* one Hf atom on free-standing monolayer 1H-WS2 with one S vacancy in the upper face: HSE06+rVV10 on r2SCAN+rVV10 geometries (remark: not checked against measurements) crossing barrier from the upper face to the lower face, with the landed adatom as initial state 6.33 eV, activation energy for passing through the sheet from below, starting from the landing site 2.55 eV
* a-InGaZnO4 at a low density of 5.53 g/cm³, In atom (bonded to 5 O; 2.70 Å from the defect) at interstitial H (charge -1; as a hydroxyl; nearest metals Ga at 2.4 Å, In at 2.6 Å, In at 2.7 Å, Ga at 2.7 Å and Ga at 2.9 Å): HSE06 on r2SCAN geometries (remark: such values missed their lab check, which had only other elements; a learned potential made the glass; metals trap two of the electrons, and in HSE06 such forms are almost never as stable as charge +1) ¹¹⁵In quadrupolar coupling constant C_Q 208 MHz
* wurtzite GaN with Gd on 33.3% of the cation sites, (0001) film at 0% biaxial strain, one quasi-random Ga32Gd16N48 cell: r2SCAN+rVV10 (remark: the same calculation in HSE06 missed its lab check; 4f levels left out) computed band gap Eg (counting any defect levels) 2.09 eV
* a Ge dangling bond (backed by two Ge and one O) near the interface of Al2O3 on Ge(001), 0.9 Å into the Ge from interface 1, the upper (001) face of Ge against Al2O3, total charge 0, reaction: Ge• + H2 → Ge-H + H: r²SCAN (remark: one path at one site in one model; the released atom ends up bonded, not free; not checked against measurements) formation energy of the initial state from the neutral dangling bond and gas-phase H2 0.03 eV, energy at the top of the minimum-energy path relative to the unreacted neutral dangling bond and isolated H2 0.67 eV, energy of the separated products relative to the separated reactants 1.55 eV
* addition OsO4(g) + BH3(g) → OsH(O)3(BH2O)(g): PW6B95-D3(BJ)//ωB97X-D3(BJ) (remark: not checked against measurements; DFT didn't confirm the whole path) enthalpy of the singlet transition state for step 2 of 2 relative to the separated reactants at 298 K -15.8 kJ/mol
* unpassivated AlN(10-10) surface, etch step *AlBr + HBr(g) → *AlBr-Br + H (on 1 N) (HBr splitting its H-Br bond; once the site has reacted with 1 HBr), supercell cross-section 0.93 nm²: r2SCAN+rVV10 (remark: not checked against measurements; a barrierless path may exist) activation barrier (from an intermediate) 0.23 eV, ΔE‡ measured from the separated reactants -0.75 eV
* BuPO3H2 adsorbed on hydroxylated monoclinic HfO2(-111), with 2.3 terminal OH and 2.3 bridging OH per nm², coverage 0.76 per nm², reacted: split into C4H10PO3 (on Hf) and H (on O), 1 O-H bond opened: rev-vdW-DF2//r2SCAN+rVV10 (remark: not checked against measurements; other products may be lower) energy of reactive adsorption from the gas phase, negative for exothermic adsorption -3.17 eV
* H atom loss on electron ionization of gaseous MoH5 leaving a rearranged MoH4⁺ cation and 2 free electrons: r2SCAN-D4//ωB97X-D3(BJ) (remark: not checked against measurements) 0 K thermochemical limit for the reaction 10.18 eV
* aqueous conversion of [SnF(H2O)5]³⁺ (octahedral, singlet) to [SnF(H2O)6]³⁺ (capped trigonal prismatic, singlet), balanced with H2O(l): ωB97M-V/SMD//B3LYP-D4 with 12 explicit outer waters and a learned potential's vibrations (remark: not checked against measurements; unsure by about 10 kJ/mol) ΔG⦵ at 25 °C 32.0 kJ/mol
* Si–Si bond scission in SiH3-SiH3 (Si cluster model) by aqueous OH⁻, 3 additional explicit H₂O, etchant at 1 mol L⁻¹, associative reaction path: ωB97M-V/SMD//B3LYP-D4 (remark: this method missed its lab check) relative Gibbs energy of the post-reaction complex (25 °C, separated reactants as zero) -75.2 kJ/mol
* (Ca, Ta)-codoped w-AlN with Ca on 16.7% and Ta on 8.33% of cation sites, zero external stress, random alloy modelled by one Al36Ca8Ta4N48 SQS, no domain walls: r²SCAN (remark: not checked against measurements) elastic modulus C11 288 GPa, elastic modulus C12 123 GPa, elastic modulus C13 110 GPa, elastic modulus C33 250 GPa, elastic modulus C44 84 GPa
* H adatom on Mo(110) precovered with 8.0 Cl atoms per nm², cell cross-section 1.12 nm^2: rev-vdW-DF2 net Bader charge of the adsorbate -0.41 e, Δφ on adsorption 0.07 eV, wavenumber of the stiffest harmonic adsorbate mode 1277 cm⁻¹
* Si0.5Ge0.5(100)-(2×1), with one F on each dimer atom, etch step F2(g) → F (on its neighbour Si and a further Si) + F (on its neighbour Si), with the surface's Si-Si parted (the first reaction of F2 near the Ge-Si dimer bond of (*Si)2(*SiF)GeF), at a site where one Ge atom starts bonded to F at 1.74, Si at 2.40, Si at 2.41, Si at 2.46 Å, 1.22 nm² cell: rev-vdW-DF2//r2SCAN+rVV10 (remark: r2SCAN+rVV10 missed its lab check on barriers; another bond may react more easily; one random arrangement of the alloy; the saddle may be that of another motion) activation barrier relative to the adsorbed state 0.02 eV, energy of the TS referenced to the separated reactants -0.09 eV, Ea,rev 5.91 eV, overall activation barrier (maximum energy increase from any state to a subsequent one) 0.02 eV
* the aqueous conversion of [Fe(C2H4NO2)(H2O)4]⁺ (octahedral, quintet, ligand bound by 1 amine N and 1 carboxyl O) to [Fe(C2H4NO2)(H2O)3]⁺ (trigonal bipyramidal, quintet, ligand bound by 1 amine N and 1 carboxyl O), balanced by liquid water; ligand, in any protonation state: glycinate: ωB97M-V/SMD//B3LYP-D4 with no outer waters (remark: not checked against measurements) ΔG⦵ at 25 °C 14.7 kJ/mol
* hafnium disilicide (Cmcm), vacancies created by randomly removing Si atoms, mean over directions with stationary atoms, defect-to-lattice-site ratio 5.9:100, or 9% of the silicon positions: LDA + Kubo-Greenwood on PBEsol geometries (remark: not checked against measurements) ρ_res 173 μΩ-cm, ρ_res/c (c = defect concentration) 29 μΩ cm per % of sites
* single Ru interstitial in amorphous sp² BN, defect charge +2, EF at mid-gap, mean over cells (lowest-energy site in each): r²SCAN (remark: not checked against measurements; the glass is a bond-switching model; the glass settled further in some cells) dissolution energy relative to bulk Ru 4.02 eV, solution energy with a gas-phase Ru atom as reference -2.25 eV